Calculated properties

monoclinic Y3Sn2Si2 (C2/m) by r²SCAN -> lightness (L*) 74, CIE a* 1, b* (CIELAB color) 0.00, metric chroma C*ab 1
tetragonal Ba2Pd4SnBi3 (P-4m2) by r2SCAN+rVV10 -> lightness (L*) 71, CIE a* 16, b* (CIELAB color) 14, metric chroma C*ab 21
tetragonal Cu2PSe4 (I-42m) by r²SCAN -> lightness (L*) 55, CIE a* 6, b* (CIELAB color) -1, metric chroma C*ab 6
pyrite copper disulphide by r²SCAN -> lightness (L*) 41, CIE a* -1, b* (CIELAB color) -28, metric chroma C*ab 28
HfTiMoCu (F-43m) by r²SCAN -> lightness (L*) 80, CIE a* 2, b* (CIELAB color) 6, metric chroma C*ab 6
orthorhombic LuPt2Be (Cmcm) by r²SCAN -> lightness (L*) 78, CIE a* 3, b* (CIELAB color) 1, metric chroma C*ab 4
tetragonal La2RhPd3As4 (P-4m2) by r²SCAN -> lightness (L*) 73, CIE a* -1, b* (CIELAB color) 0.00, metric chroma C*ab 1
full-Heusler Ni2MnAl by r²SCAN -> lightness (L*) 73, CIE a* -4, b* (CIELAB color) 4, metric chroma C*ab 6
tetragonal Cr2CoIr (P4/mmm) by r²SCAN -> lightness (L*) 82, CIE a* -2, b* (CIELAB color) -3, metric chroma C*ab 4
CrNi2Zn (P4/mmm) by r²SCAN -> lightness (L*) 85, CIE a* 3, b* (CIELAB color) 3, metric chroma C*ab 4
MnRhS4 (P21/c) by r²SCAN -> lightness (L*) 74, CIE a* 3, b* (CIELAB color) 5, metric chroma C*ab 6
orthorhombic La3PdAu2 (Cmmm) by r²SCAN -> lightness (L*) 79, CIE a* -7, b* (CIELAB color) 13, metric chroma C*ab 15